B3LYP gives Li₂GeSe₃ (space group Imm2) an atomic volume of 24.6 Å3/atom.
DFT (PBEsol) predicts that Hf₂MoCu (space group P4/mmm) (constrained to the Hf₂MoPt lattice) has an electrical resistivity at 300 K of 26.6 μΩ-cm.
DFT (r2SCAN) gives ZnTl₂Se₄ (space group P-42m) a ΔHf of -0.42 eV atom⁻¹.
r2SCAN+D3(BJ) gives germyl chloride (space group Cmc2₁) a lowest Γ-point phonon frequency excluding acoustic modes (imaginary reported as negative) of 49.65 cm-1.
hybrid DFT (HSE06) predicts that Na3AgBr3I (space group Pm-3m) has an atomic volume of 28.0 Å3/atom.
DFT (r2SCAN) predicts that In7AlN4P4 (space group P3m1) has a ΔHf of -0.09 eV atom⁻¹.
r2SCANh predicts that MgHgSe2 (space group Cm) has a theoretical energy gap of 1.54 eV.
DFT (r2SCAN) gives MnFe₂ZnN (space group P4/mmm) (biaxial ε∥ = +2%, (110) plane) (remark: without LO-TO splitting) a highest-frequency Γ mode without LO–TO splitting of 719 cm-1.
DFT (r2SCAN) predicts that ZrPd₃B (space group Pm-3m) has a density of 9.302 g/cm³, a mean nearest-neighbour distance of 2.285 Å, a unit-cell parameter a of 4.221 Å and an average nearest-neighbor distance at the 2-coordinate Pd site of 2.111 Å.
HSE03 predicts that ordered SnS₀.₄Se₀.₄Te₀.₂ (space group R3m) (+2.4% biaxial strain parallel to (10-10), zero out-of-plane strain) (remark: doubtful: the cells may differ in a second way, such as a distortion that only some of them made, so their differences needn't come from the stated change) has a theoretical energy gap of 0.30 eV.
hybrid DFT (HSE06) predicts that Sr2Mn2OTe2F2 (space group I4/mmm) (-1% uniaxial strain along [110]) has a lowest Γ-point phonon frequency excluding acoustic modes (imaginary reported as negative) of 70.67 cm-1.
DFT (PBEsol) gives ordered Mg₀.₂Cd₀.₈Se (space group R3m) a ΔHf of -0.70 eV atom⁻¹.
DFT (r2SCAN) gives Ti₄NbWAl₆ (space group C2/m) an average nearest-neighbor distance at the 12-coordinate Nb site of 2.824 Å.
DFT (PBEsol) gives AuAg₃ (space group I4/mmm) (biaxial ε∥ = -1%, (001) plane) a lowest Γ-point phonon frequency excluding acoustic modes (imaginary reported as negative) of 98.46 cm-1.
MS2 predicts that MgAl₂Se₄ (space group P-42m) has an electron effective mass of 0.25 mₑ.
PET-OMAD-S (machine-learned potential) predicts that In₄Ga₃P₂As₅ (space group R3m) has a ΔHf of -0.21 eV atom⁻¹.
DFT (r2SCAN) predicts that CuHg₂AlS₄ (space group I-42m) (constrained to the CuHg₂AlSe₄ lattice) has a lowest Γ-point phonon frequency excluding acoustic modes (imaginary reported as negative) of 30.91 cm-1.
hybrid DFT (HSE06) gives Mn₄Pd₄BiSb₃ (space group P-43m) a ΔHf of -0.60 eV atom⁻¹.
rev-vdW-DF2 predicts that ruthenium monophosphide (space group Cmcm) has an atomic volume of 15.2 Å3/atom.
DFT (r2SCAN) gives YSn2N3 (space group P-3m1) (remark: without LO-TO splitting) a highest-frequency Γ mode without LO–TO splitting of 513 cm-1.
DFT (r2SCAN) gives Cr₂Ir (space group Cmcm) (under +3.38% shear between [100] and [010]) a mean nearest-neighbour distance of 2.526 Å, a smallest first-neighbour distance of chromium of 2.479 Å and a maximum distance from Cr to its first-shell neighbors of 2.805 Å.
PET-MAD-S 1.6 (machine-learned potential) predicts that ordered Sc₀.₅In₀.₁₂₅Al₀.₃₇₅N (space group R3m) has a K0 of 222 GPa.
SG4 gives TiPtO₄ (space group I4₁md) a θD^el of 482.1 K.
r2SCAN+D3(BJ) predicts that Li₅InO₄ (space group C2/m) (remark: doubtful: it includes the strain energy of another functional's geometry) has a ΔHf of -1.93 eV atom⁻¹.